the aqueous reaction H2O2 + GeH(GeH3)2(SiH3) → H2O + GeH(GeH3)2(OSiH3), undissociated molecules at 1 mol/L in pure water, no explicit solvent
functional: ωB97M-V/SMD//B3LYP-D4
remark: checked against only a few measurements
Gibbs energy of reaction at 25 °C: -414.8 kJ/mol
electronic energy of reaction: -428.8 kJ/mol

gas-phase reaction SnCl3I → SnCl3 + I
functional: PBE0-D3(BJ)
bond dissociation enthalpy at 298 K: 232.5 kJ/mol
reaction entropy at 298 K and 1 bar: 137 J/(mol K)

monoclinic HfO2 (P21/c), interstitial Co, in its lowest form at each charge
functional: DD-r2SCAN
remark: the supercell may bias an open shell's anisotropy; not checked against measurements
slope of the formation energy with tensile biaxial strain in the (001) plane (charge +3, Fermi level at the valence band top): -109 meV/%
slope of the formation energy with tensile strain under uniaxial stress along [100] (charge +3, Fermi level at the valence band top): 11 meV/%

the gas-phase dissociative electron attachment e⁻ + InH2(PH3) → InH(PH3) + H⁻
functional: r2SCAN-D4//ωB97X-D3(BJ)
remark: not checked against measurements
thermochemical threshold energy at 0 K: 1.02 eV

amorphous InGaZnO₄ quenched at 3 K/ps, Zn atom (bonded to 4 O at 1.95 to 2.05 Å), sample 7, generated by quenching, no defect introduced
functional: LAK on r2SCAN geometries
remark: such values missed their lab check; a learned potential made the glass; the sign means little, as η is near 1
quadrupole coupling C_Q of ⁶⁷Zn: -19.1 MHz

Mo(110) (clean surface), reaction MoCl5 → MoCl4* + Cl* at a full inhibitor layer of phenol (bound by phenol → C6H5O* + ½ H2; 2.6 per nm²), 1.54 nm² surface unit cell
functional: rev-vdW-DF2//r2SCAN+rVV10
remark: not checked against measurements; the adsorbed precursor is ionized, so this holds only at about one per cell
activation barrier (from the adsorbed state): 0.67 eV

Ag (Fm-3m), neutral Ag vacancy
functional: RPBE on rescaled r2SCAN geometries
remark: not checked against measurements
formation energy: 0.59 eV
observed: Ag (Fm-3m): vacancy formation energy = 1.1 eV (average of experimental values)

O-site N in amorphous In-Ga mixed oxide ([In]:[Ga] = 1:2), at the oxygen site with four gallium nearest neighbours at 1.88, 1.94, 2.03 and 2.07 Å prior to defect formation
functional: hybrid DFT (HSE06)
remark: a learned potential made the glass; not checked against measurements, and a related check on crystals missed; a single hole may be bound too weakly; one site in one model
effective correlation energy U: -0.48 eV

W (Im3̄m), substitutional Rh atom (RhW)
functional: r2SCAN + defect scattering theory
residual resistivity in the dilute limit: 9.50 μΩ cm per at.%

HfF₄ adsorbed on TiN(111) with a full monolayer of NH at the next N lattice sites, molecularly adsorbed at 1.08 per nm²
functional: rev-vdW-DF2
remark: not checked against measurements; an idealized termination
adsorption energy (negative if bound): -1.07 eV

He–Ar pair (neutral atoms, isolated), energy: CM frame, scattering: classical, potential: repulsive part, state: lowest found
functional: scalar-relativistic PBE0
remark: the same calculation in r2SCAN missed its lab check on noble gases' repulsion below 80 eV
momentum-transfer cross section (at 100 eV): 1.27 Å²
momentum-transfer cross section (at 300 eV): 0.565 Å²
momentum-transfer cross section (at 1000 eV): 0.190 Å²
momentum-transfer cross section (at 3000 eV): 0.0552 Å²

Mo-doped ZnO (P63mc, 2.78% of Zn sites substituted, 1.2×10²¹ cm⁻³), neutral dopant in a 3m configuration, repeated periodically, cell clamped at the dopant-free r2SCAN lattice, SO coupling ignored
functional: LAK on r2SCAN geometries
remark: the same calculation in HSE06 missed its lab check; the Fermi level is uncertain
Fermi level above the valence band edge: 3.027 eV
rise of the absorption edge: 1.769 eV

gas-phase dissociative ionization e⁻ + YCl3(NCMe) → YCl3⁺ + MeCN + 2 e⁻, NCMe: acetonitrile
functional: PBE0-D3(BJ)//ωB97X-D3(BJ)
remark: not checked against measurements
thermochemical threshold energy at 0 K: 11.74 eV

α-cristobalite SiO₂(101) slab terminated by 4.9 single Si–OH groups per nm² of surface, etch step (*O)3Sn(OH) + HF(g) → (*O)3SnF + H2O(g) (HF replacing OH; Sn in place of the reacting Si atom), 1.63 nm² supercell
functional: r2SCAN+rVV10
change in the cell's outward dipole (after the step, with any gaseous product gone, from the surface before the step): -0.01 e Å

an isolated pair of neutral Mo and Pt atoms, lowest electronic state found, classical scattering by the repulsive part of the potential, by centre-of-mass energy
functional: scalar-relativistic LDA
remark: not checked against measurements
momentum-transfer cross section (at 100 eV): 4.90 Å²
momentum-transfer cross section (at 300 eV): 3.33 Å²
momentum-transfer cross section (at 1000 eV): 1.99 Å²
momentum-transfer cross section (at 3000 eV): 1.12 Å²

reaction Ru(acac)2(CO)2(g) + SiH4(g) → RuSi(s) + 2 CH3CHO(g) + 2 C2H4(g) + 4 CO(g) + H2(g), acac: acetylacetonate
functional: RPBE//rev-vdW-DF2
remark: this method missed its lab check, putting depositions too far uphill
electronic reaction energy: 3.46 eV
reaction free energy with each gas at 1 bar (200 °C): -2.24 eV
reaction free energy with each gas at 1 bar (300 °C): -3.33 eV
reaction free energy with each gas at 1 bar (400 °C): -4.41 eV